First-principles data

Formula & Space group & Functional & Transverse sound velocity v_t of the polycrystalline aggregate [km s⁻¹] & Debye temperature (elastic) [K] \\
\hline
As6 Ge1 Li2 Si3 & No. 1 & DFT-PBEsol & 2.468 & 294.3 \\
As1 O8 V1 Y2 & No. 82 & DFT-PBEsol & 3.582 & 527.2 \\
Ag2 S2 Sc1 Se4 Sr2 Y1 & No. 12 & PET-OMat-S (machine-learned potential) & 2.253 & 258.6 \\
Ba1 Cu1 O7 Si2 Sr1 & No. 4 & MACE-MPA-0 (machine-learned potential) & 2.983 & 401.6 \\